{"formula": "OH-terminated amorphous HfO₂ (6.7 OH nm⁻²)", "case": "reaction Hf(NMe2)4 → HfC8H24N4(H)* (in which the surface's O-H bond parts, with what it took from the surface in brackets; Hf(NMe2)4 = tetrakis(dimethylamido)hafnium) at a full inhibitor layer of butanethiol (bound by BuSH + OH* → C4H9S* + H2O; 3.3 per nm²), less one molecule per cell,, 1.19 nm² cell", "xc": "rev-vdW-DF2//r2SCAN+rVV10", "remark": "not checked against measurements; one patch of a glass that a learned potential made", "reaction energy (from the separated reactants to the adsorbed products) [eV]": -1.73}
{"formula": "MoO₂I₂(ads) → MoOI₂(ads) + O(ads) on the Mo(110) surface", "xc": "r2SCAN+rVV10//rev-vdW-DF2", "remark": "this method puts whole depositions too far uphill", "reaction energy (each species adsorbed separately) [eV]": -0.24}
{"formula": "OH-terminated amorphous Al₂O₃ (7.2 OH nm⁻²)", "case": "reaction [C4H4N]* + MoCl5 → Cl* + [C4H4N]MoCl4 at a full inhibitor layer of pyrrole (bound by pyrrole + OH* → C4H4N* + H2O; 2.7 per nm²), less one molecule per cell,, 1.11 nm² cell", "xc": "HSE06-D3(BJ)//r2SCAN+rVV10", "remark": "not checked against measurements; in the adsorbed product the ligand only bridges to the surface; one patch of a glass that a learned potential made; the slab has a lower form", "reaction energy (from the separated reactants to the adsorbed products) [eV]": -1.28}
{"formula": "reaction Al(Me-amd)(CH3)2* → Al(CH3)2* + Me-amd* on Ni(111)", "case": "Me-amd: N,N'-dimethylacetamidinate", "xc": "optB88-vdW//rev-vdW-DF2", "remark": "this method puts whole depositions too far uphill", "reaction energy (each species adsorbed separately) [eV]": 0.32}
{"formula": "OH-terminated amorphous SiO₂ (4.1 OH nm⁻²)", "case": "reaction O-H* + Hf(MeCp)2Me(OMe) → O-Hf(MeCp)2Me* + MeOH (Hf(MeCp)2Me(OMe) = methoxo(methyl)bis(methylcyclopentadienyl)hafnium) at a full inhibitor layer of acetic acid (bound by AcOH + OH* → C2H3O2* + H2O; 3.4 per nm²), 1.45 nm² cell", "xc": "HSE06-D3(BJ)//r2SCAN+rVV10", "remark": "not checked against measurements; a spectator ligand has slipped on or left its metal; one patch of a glass that a learned potential made; the slab has a lower form", "reaction energy (from the separated reactants to the adsorbed products) [eV]": 1.28, "reaction energy (from the separated reactants to the separated products) [eV]": 1.30}
{"formula": "CH₂C(CH₂)N(a) → CH₂CN(a) + CH₂(a) on the copper (111) surface", "xc": "optB88-vdW//rev-vdW-DF2", "remark": "not checked against measurements", "reaction energy (each species adsorbed separately) [eV]": 0.78}
{"formula": "the reaction NH3* + O* → NH2* + OH* on Al-terminated RuAl(100)", "xc": "optB88-vdW//rev-vdW-DF2", "remark": "not checked against measurements", "reaction energy (each species adsorbed separately) [eV]": -0.43}
{"formula": "CHC(O)CCO(a) → CHC(C)O(a) + CO(a) on the iridium (211) surface", "xc": "RPBE//rev-vdW-DF2", "remark": "not checked against measurements", "reaction energy (each species adsorbed separately) [eV]": -2.02}
{"formula": "amorphous SiBCN with 8% H (modelled as Si28B24N54C8H10)", "case": "reaction Si-N + H2 → Si-H + H-N of one molecule with one Si-N bond, at one 1.75 Å bond picked as typical, with the attacked Si bonded to 4 N, and the leaving N to 1 B and 2 Si at angles of 109° and 129° to the bond", "xc": "rev-vdW-DF2 on r2SCAN+rVV10 geometries", "remark": "the same calculation in r2SCAN+rVV10 missed its lab check on reaction energies; the glass is a bond-switching model; other bonds change too; this glass's gap and easiest reactions may be those of defects; the attacked bond doesn't fully break", "reaction energy (from the free gas and the empty glass, negative if favourable) [eV]": 1.95}
{"formula": "reaction C6H6* → cyclo[CCHCHCHCHCH]* + H* on Si-terminated hexagonal MoSi2(10-11)", "xc": "r2SCAN+rVV10//rev-vdW-DF2", "remark": "not checked against measurements", "reaction energy (each species adsorbed separately) [eV]": -0.44}
{"formula": "decomposition of adsorbed Si₃H₈ to adsorbed SiH₃SiH₂SiH₂ and adsorbed H on silicon-terminated CoSi₂(111) with 16.1 preadsorbed silicon atoms per square nanometer", "case": "1.12 nm² cell", "xc": "rev-vdW-DF2", "remark": "not checked against measurements", "reaction energy (each species adsorbed separately) [eV]": -0.93}
{"formula": "surface reaction SiH₂I* → SiH₂* + I* on the Ni-terminated δ-Ni₂Si(100) surface (axes b < a < c)", "xc": "r2SCAN+rVV10//rev-vdW-DF2", "remark": "not checked against measurements; a pose with a barely broken bond is lower", "reaction energy (each species adsorbed separately) [eV]": -0.22}